Calculated properties

β-Ga2O3 (space group C2/m), Ca on Ga's site next to a vacancy of Ga, on the Ga site with 4 O neighbours at a mean 1.84 Å and the Ga site with 6 O neighbours at a mean 2.00 Å, net spin 0 μB at charge -2 and 1 μB at charge -3, in a metastable form at charge -2; DD-r2SCAN (remark: one charge is never the lowest (negative U); may be a broken-symmetry spin state; the pair isn't bound at some charges; an unsure charge correction); transition level ε(2−/3−) measured from the VBM 2.47 eV; transition level ε(2−/3−) measured down from the CBM 3.07 eV
m-HfO₂, Ca_{Hf}–Hᵢ pair, total spin moment of 0 μB in the +1 charge state and 1 μB in the 0 charge state, with a metastable structure in the 0 charge state; HISS (remark: one charge is never the lowest (negative U); this method missed its lab check); transition level ε(+/0) measured from the VBM 1.69 eV; transition level ε(+/0) measured down from the CBM 4.89 eV
rhombohedral LaAlO₃, point defect Cr_{Al}, total magnetic moment 1 μB for q = +2 and 2 μB for q = +1; DD-r2SCAN; transition level ε(2+/+) measured from the VBM 0.58 eV; transition level ε(2+/+) measured down from the CBM 5.67 eV
InP, Mg_{In}–V_{P} pair, minimum-energy configuration at every charge state; hybrid DFT (HSE06); transition level ε(2+/0) measured from the VBM 0.48 eV; pressure coefficient of ε(+2/0) − E_V -107 meV/GPa; pressure coefficient of E_C − ε(+2/0) 196 meV/GPa
ordered In₀.₁₂₅Al₀.₈₇₅N (space group Cm, No. 8), point defect Pd_{Al}, chemically ordered alloy, 2a site, 4 N neighbors, mean bond length 1.91 Å; hybrid DFT (HSE06) (remark: less sure for a partly filled d or f shell; the host's gap may be too narrow); transition level ε(2−/3−) measured from the VBM 4.12 eV; transition level ε(2−/3−) measured down from the CBM 0.42 eV
InGaZnO₄ (space group P2/m, No. 10), W_{In}–Oᵢ pair, with an ordered cation distribution, In sublattice site surrounded by 6 O at 2.19 Å on average, net spin moment 0 μB when the charge is +3 and 1 μB when it is +2, in a metastable geometry when it is +2; DFT (r2SCAN) (remark: one charge is never the lowest (negative U); this method missed its lab check); transition level ε(3+/2+) measured from the VBM 1.37 eV; transition level ε(3+/2+) measured down from the CBM 0.42 eV
wurtzite AlN (space group P63mc), interstitial N, net spin 1 μB at charge -2 and 0 μB at charge -3; hybrid DFT (HSE06) (remark: one charge is never the lowest (negative U)); transition level ε(2−/3−) measured from the VBM 4.18 eV; transition level ε(2−/3−) measured down from the CBM 1.41 eV
4H-SiC (space group P63mc), F on C's site next to interstitial F, on the quasi-cubic site of C, net spin 1 μB at charge +1 and 0 μB at charge 0; HISS (remark: this method missed its lab check); transition level ε(+/0) measured from the VBM 3.25 eV; transition level ε(+/0) measured down from the CBM 0.43 eV
Hf on B's site in free-standing monolayer h-BN; rev-vdW-DF2 (remark: such values missed their lab check); transition level ε(+/0) measured from the VBM 1.31 eV; position of the +1/0 defect transition level relative to E_vac -4.66 eV
GaP, Cd_{Ga}–Cd_{Ga} pair, minimum-energy configuration at every charge state; DD-r2SCAN (remark: the pair may not be bound; not checked against measurements); transition level ε(−/2−) measured from the VBM 0.66 eV; pressure coefficient of ε(-1/-2) − E_V 6 meV/GPa; pressure coefficient of E_C − ε(-1/-2) -23 meV/GPa
α-Al2O3 (space group R-3c), interstitial Cu, net spin 1 μB at charge 0 and 0 μB at charge -1, in a metastable form at charge 0; HISS (remark: one charge is never the lowest (negative U); this method missed its lab check); transition level ε(0/−) measured from the VBM 7.36 eV; transition level ε(0/−) measured down from the CBM 2.08 eV
extra Sr atom in amorphous hydrogenated SiC (SiC:H) containing 42% H, average of the lowest-energy sites of the cells; HSE06 on r2SCAN geometries (remark: not checked against measurements; the glass is a bond-switching model; a charge between them is left out, as it didn't stay on the guest); transition level ε(2+/0) measured from the VBM 1.42 eV
GaN, Ge_{Ga}–V_{Ga} pair, total magnetic moment 1 μB for q = -1 and 0 μB for q = -2; HISS (remark: this method missed its lab check); transition level ε(−/2−) measured from the VBM 2.31 eV; transition level ε(−/2−) measured down from the CBM 1.74 eV
Al₇BN₈ (space group Cm, No. 8), point defect Au_{B}, alloy with an ordered atomic arrangement; hybrid DFT (HSE06) (remark: spin-orbit coupling matters here, and is left out; less sure for a partly filled d or f shell; a lower state may be missing; the host's gap may be too narrow); transition level ε(+/0) measured from the VBM 0.73 eV; transition level ε(+/0) measured down from the CBM 4.32 eV; transition level ε(0/−) measured from the VBM 1.49 eV; transition level ε(0/−) measured down from the CBM 3.56 eV
diamond (C), Ge_{C}–Cᵢ pair, minimum-energy configuration at every charge state; DFT (r2SCAN) (remark: the spin is unsure); transition level ε(+/0) measured from the VBM 0.43 eV; pressure coefficient of ε(+1/0) − E_V 1 meV/GPa; pressure coefficient of E_C − ε(+1/0) 4 meV/GPa
rhombohedral YOF (space group R-3m), As on O's site; DD-RSH-CAM (remark: the host's gap may be too wide; this method missed its lab check); transition level ε(5+/3+) measured from the VBM 4.02 eV; transition level ε(5+/3+) measured down from the CBM 4.51 eV; transition level ε(3+/+) measured from the VBM 4.32 eV; transition level ε(3+/+) measured down from the CBM 4.21 eV